Computed values

Compound & System & Functional & Mean interatomic distance from La to the ligand's phenolic O [Å] & Mean bond length ⟨La–OH⟩ [Å] & Average La–O$_w$ bond distance [Å] & Total number of HBs donated to the outer solvating waters & Number of hydrogen bonds accepted from outer-sphere water molecules \\
\hline
[La(C$_6$H$_4$O$_2$)(OH)(H$_2$O)$_4$] in water & pentagonal bipyramidal, singlet, ligand bound by 2 phenolic O; ligand, in any protonation state: catecholate & B3LYP-D4/C-PCM with 12 explicit outer waters & 2.505 & 2.434 & 2.672 & 8 & 9 \\